Computed values

Experiment gives Cu3Ge (ε1, orthorhombic, Pmmn) a work function of 4.47 eV (film, epitaxial on c-plane sapphire, average, calibrated against HOPG, KPFM). According to HISS, Cu3Ge(100) surface (I4/mmm, tetragonal) (film thickness 14.7 Å) has a WF of 4.68 eV.

According to optB88-vdW, MnIr3Al2(10-10) surface (P-3m1, trigonal) (film thickness 3.7 Å) has a WF of 4.61 eV.